Calculated properties

Within DFT-r2SCAN, tetragonal erbium cobalt germanide (ErCoGe) (P4/nmm) is found to have a formation enthalpy of -0.67 eV atom⁻¹.
Within DFT-r2SCAN, tetragonal intermetallic Ti4VNi2Cu (P4/mmm) is found to have a formation enthalpy of -0.19 eV atom⁻¹.
rhombohedral BaYScZrO6 (R3) was studied in DFT-r2SCAN, where its formation enthalpy equals -3.66 eV atom⁻¹.
rhombohedral lanthanum gallium phosphide (La3GaP4) (R3m) was studied in r2SCAN+rVV10, where its formation enthalpy equals -1.30 eV atom⁻¹.
Li2CoSn5 (I-42d) was studied in DFT-r2SCAN, where its formation enthalpy equals 0.01 eV atom⁻¹.
Within DFT-r2SCAN, trigonal calcium zinc hafnium nitride (CaZnHf2N4) (P-3m1) is found to have a formation enthalpy of -1.45 eV atom⁻¹.
trigonal K2AgHgAsSe (P-3m1) was studied in r2SCAN+rVV10, where its formation enthalpy equals -0.63 eV atom⁻¹.
Within r2SCAN+rVV10, monoclinic Te2SO3 (P2_1) is found to have a formation enthalpy of -0.86 eV atom⁻¹.
Within r2SCAN+U, MnScThO5 (Pc) is found to have a formation enthalpy of -3.41 eV atom⁻¹.
orthorhombic zirconium gallium silicide (ZrGaSi2) (Pmma) was studied in DFT-r2SCAN, where its formation enthalpy equals -0.47 eV atom⁻¹.
monoclinic gallium titanium oxide (GaTi3O6) (C2) was studied in r2SCAN+U, where its formation enthalpy equals -2.88 eV atom⁻¹.
Within DFT-r2SCAN, trigonal sodium osmium fluoride (Na2OsF7) (P-3) is found to have a formation enthalpy of -2.44 eV atom⁻¹.